r²SCAN+U gives Ti₃LaO₆ [#15] a ρ_calc of 5.19 g/cm3 and an E_hull (compound itself excluded from the hull) of 24 meV atom⁻¹.